Compound & Space group & Method & Result \\
\hline
TiP2S8 & P-4n2 & r2SCAN+rVV10 & NN P–S separation 1.98 Å; S–S nearest-neighbor distance 2.03 Å; NN Ti–S separation 2.49 Å \\
WTa15 & Pm-3m & r²SCAN & NN Ta–W separation 2.82 Å; Ta–Ta nearest-neighbor distance 2.84 Å \\
GaFeV6 & Pm-3 & r²SCAN & V–V nearest-neighbor distance 2.27 Å; NN V–Fe separation 2.61 Å; NN V–Ga separation 2.64 Å \\
Au4Ag & C2/m & r²SCAN & NN Ag–Au separation 2.88 Å; Au–Au nearest-neighbor distance 2.89 Å \\
Fe14MnV & Cmmm & r²SCAN & Fe–Fe nearest-neighbor distance 2.45 Å; NN Mn–Fe separation 2.49 Å; NN V–Fe separation 2.49 Å \\
CaSiO3 & Imma & r²SCAN & NN Si–O separation 1.79 Å; NN Ca–O separation 2.38 Å \\
IrLa3Si3 & C2/m & r²SCAN & Si–Si nearest-neighbor distance 2.44 Å; NN Ir–Si separation 2.46 Å; NN La–Ir separation 3.09 Å; NN La–Si separation 3.11 Å \\
La2PdPt & Amm2 & r²SCAN & NN Pd–Pt separation 3.04 Å; NN La–Pt separation 3.06 Å; NN La–Pd separation 3.07 Å \\
Ba6PdIn & C2/m & r2SCAN+rVV10 & NN Ba–Pd separation 3.12 Å; NN Ba–In separation 3.48 Å \\
CdTlLiO3 & P2_1/m & r²SCAN & NN Li–O separation 2.06 Å; NN Tl–O separation 2.21 Å; NN Cd–O separation 2.25 Å \\
SnBiSe & Cm & r2SCAN+rVV10 & NN Sn–Se separation 2.71 Å; Bi–Bi nearest-neighbor distance 3.00 Å \\
LiTmSiO4 & Pnma & r²SCAN & NN Si–O separation 1.61 Å; NN Li–O separation 2.15 Å; NN Tm–O separation 2.18 Å \\
K2Mg3O4 & C2/c & r²SCAN & NN Mg–O separation 1.94 Å; NN K–O separation 2.73 Å \\
IrMgCa2O6 & P2_1/c & r²SCAN & NN Ir–O separation 1.93 Å; NN Mg–O separation 2.04 Å; NN Ca–O separation 2.32 Å \\
IrNi2Sc5 & I4/mcm & r²SCAN & Ni–Ni nearest-neighbor distance 2.26 Å; NN Sc–Ni separation 2.59 Å; NN Sc–Ir separation 2.80 Å \\
SnHf2 & Cmmm & r²SCAN & NN Hf–Sn separation 3.00 Å; Hf–Hf nearest-neighbor distance 3.02 Å \\
Mg2Rh5ZnAs2 & P4/mbm & r²SCAN & NN Rh–As separation 2.39 Å; NN Mg–As separation 2.64 Å; NN Rh–Zn separation 2.65 Å \\
C16H12ClNO2S & Cc & r2SCAN+rVV10 & NN H–N separation 1.02 Å; NN C–H separation 1.08 Å; NN C–O separation 1.22 Å; NN C–N separation 1.33 Å; C–C nearest-neighbor distance 1.37 Å; NN C–S separation 1.72 Å \\
GaPdNi3La & P2/m & r²SCAN & Ni–Ni nearest-neighbor distance 2.43 Å; NN Ni–Ga separation 2.45 Å; NN Pd–Ga separation 2.60 Å; NN La–Ni separation 2.90 Å \\
GaNaH3BP2O10 & C2/c & r²SCAN & NN H–O separation 0.97 Å; NN B–O separation 1.46 Å; NN P–O separation 1.52 Å; NN Ga–O separation 1.93 Å; NN Na–O separation 2.47 Å \\
Pt6Ni5 & P1 & r²SCAN & Ni–Ni nearest-neighbor distance 2.60 Å; NN Ni–Pt separation 2.60 Å \\
L21 InZrAu2 & - & r²SCAN & NN Au–In separation 2.93 Å; NN Au–Zr separation 2.93 Å \\
Ta5TiC6 & C2/m & r²SCAN & NN Ti–C separation 2.20 Å; NN Ta–C separation 2.21 Å \\
ZrS2 & Fd-3m & r²SCAN & NN Zr–S separation 2.57 Å \\